Simulation summary

| Compound | Symmetry | Case | Theory | Remark | Highest Γ-point phonon frequency [cm⁻¹] |
|---|---|---|---|---|---|
| NbCo₄Al | F4̄3m | [001] axis strained uniaxially by +0.75% | PBEsol | without LO-TO splitting | 406 |